Simulation summary

With rev-vdW-DF2, we obtain for the reaction Si3H8* → SiH3SiH2SiH2* + H* on Si-terminated CoSi2(111) precovered with 3.6 CO per nm² (1.12 nm² cell) a Si-H bond length in the transition state (breaking bond) of 1.73 angstrom, a magnitude of the TS imaginary frequency with the slab atoms held fixed of 460 cm^-1, a Bader charge on the adsorbate in the transition state (net) of -0.16 e and a ΔE_ZPE‡ for the forward reaction of -0.05 eV.
With r²SCAN ΔSCF on r²SCAN+rVV10 geometries, we obtain for an F atom (bonded to As of the surface) of reacted XeF2 (split into Xe (with no bond to the surface), F (on Ga) and F (on As)) on pristine GaAs(110) (adsorbed at a surface density of 0.74 × 10¹⁴ per cm²) (remark: its lab check passed, but had no case like this; other products may be lower) a F 1s binding energy (referenced to the vacuum level of the adsorbate-free surface, calibrated to one measured line) of 689.37 eV.
With r²SCAN, we obtain for the F-N pair (F off-centre on a vacant Ru site and interstitial N) in Ru (P63/mmc) (96-site supercell, 4.24 Å apart, sharing 1 host neighbour, F beside 5 Ru, N beside 5 Ru) (remark: not checked against measurements; may include binding to the vacancy beside F; the interaction reaches far, so further shells and periodic images may matter) a pair binding energy (positive when binding is favorable) of 0.332 eV.
With RPBE//r²SCAN+rVV10, we obtain for the etch step (*Si)2(*SiH)SiH + CF3(g) → (*Si)2(*SiH)Si• + CHF3(g) (CF3• taking H) on (2×1) Si(100) with one hydrogen atom chemisorbed on each atom of the surface dimers (supercell cross-section 1.18 nm²) (remark: not checked against measurements) a ΔE_ads prior to reaction (< 0 when bound) of 0.16 eV, a net energy change from isolated reactants to isolated products of -1.18 eV, a ΔE_rxn from isolated reactants to adsorbed products (before desorption) of -1.01 eV and a desorption energy of the gas-phase product of -0.17 eV.
Calculations on HBr on hydroxylated MgO(111) bearing 13.1 bridging OH groups per nm² (coverage 1.09 per nm², reacted: split into Br (unbound) and H (on O), 1 Br-H bond opened) with ωB97M-V//r²SCAN+rVV10 (remark: not checked against measurements; other products may be lower) yield a reactive adsorption energy relative to the gas-phase molecule (negative = exothermic) of -1.19 eV.
Calculations on the Al-Cl pair (Al_Si–Cl_C) in 4H-silicon carbide (P6₃mc) (4H phase, q = -2, C and Si lattice sites with 4 C–Si distances of 1.88–1.90 Å and 4 Si–C distances of 1.88–1.89 Å, respectively) with r²SCAN (remark: such values missed their lab check) yield a C 1s BE(defective) − BE(pristine), initial state only, 2-atom mean for the lower-valued of 2 kinds of site at 2.4 Å from the defect centre of -1.05 eV, an initial-state C 1s core-level shift (CLS, binding-energy scale) from pristine bulk for one atom in the shell 2.4 Å from the defect center, higher in value of the shell's 2 site classes of -0.99 eV, an initial-state ΔE_B(C 1s), defective minus perfect crystal, for a single atom 3.8 Å from the defect centre (lower signed value of 2 site types there) of -0.68 eV, an initial-state C 1s core-level shift (CLS, binding-energy scale) from pristine bulk for one atom in the shell 3.8 Å from the defect center, higher in value of the shell's 2 site classes of -0.61 eV, an initial-state ΔE_B(C 1s), defective minus perfect crystal, for a single atom 4.0 Å from the defect centre (lower signed value of 2 site types there) of -0.59 eV and an initial-state C 1s core-level shift (CLS, binding-energy scale) from pristine bulk for one atom in the shell 4.0 Å from the defect center, higher in value of the shell's 2 site classes of -0.21 eV.
With ωB97M-V/SMD//B3LYP-D4, we obtain for the hydrolytic cleavage of the Si-O bond in aqueous Si(CH₃)₂F-OSiH₃ (a cluster representing a low-k OSG dielectric) (associative mechanism in pure water, 3 extra explicit H2O, alternative to the lowest-energy path found) (remark: this method missed its lab check) an activation free energy at 25 °C (largest rise from the reactants or any earlier minimum) of 107.2 kJ/mol.
With HSE06+rVV10 on r²SCAN+rVV10 geometries, we obtain for one Sc atom on free-standing monolayer 1H-MoSe2 with O in place of one Se of the upper face (where it lands from above, in a periodic sheet of 81 atoms) a HOMO level, with the atom-side vacuum level as zero of -4.35 eV and an E_LUMO vs. vacuum level on the side with the atom of -3.63 eV.
Calculations on N trapped at a vacancy of Si in VSi2 (P6222) (N next to 1 Si and 3 V) with r²SCAN (remark: rough, from a coarse k-mesh) yield a trace of the relaxation volume tensor of 0.9 Å³.
Calculations on the P-O pair (P_Si–Oᵢ) in low quartz (silicon dioxide) (spin state with total moment 0 μB for defect charge +1 and 1 μB for defect charge 0, metastable form of the defect at charge 0) with r²SCAN (remark: this method missed its lab check) yield a (+1/0) donor level above the valence band of 1.74 eV and a (+1/0) donor level below the conduction band of 4.86 eV.
Calculations on polar orthorhombic (Pca21) HfO2 with Pr on 12.5% of the cation sites and compensating vacancies on 3.12% of the O sites (stress-free, one quasi-random Hf28Pr4O62 cell, lowest unconstrained path found for polarization reversal in 32 formula units) with HSE06 on r²SCAN+rVV10 geometries (remark: the polar phase is strongly distorted; 4f levels left out) yield a calculated energy gap (at the transition state) of 5.3 eV.
With r²SCAN-D4/SMD//B3LYP-D4, we obtain for Si–Si bond cleavage in the silicon cluster model Si(SiH₃)₃-SiH₃ by OH⁻ in the presence of N(CH₃)₄⁺ in aqueous solution (1 M pre-complexed etchant, +3 explicit H2O, associative route) (remark: this method missed its lab check) a free energy of the pre-reaction complex with respect to the isolated reactants at 25 °C of 32.9 kJ/mol, a relative Gibbs energy of TS1 (Si-O formation, 25 °C, separated reactants taken as zero) of 52.5 kJ/mol, a Gibbs energy change from the separated reactants to the first intermediate (adduct) at 25 °C of 46.2 kJ/mol, a ΔG(TS2, Si–Si cleavage) vs. separated reactants at 25 °C of 65.3 kJ/mol, a relative free energy of the bond-cleaved second intermediate bearing a new group on its center (25 °C, sum of isolated reactants set to zero) of 52.8 kJ/mol and a TS3 free energy referenced to the free reactants (H transfer, 25 °C) of 47.4 kJ/mol.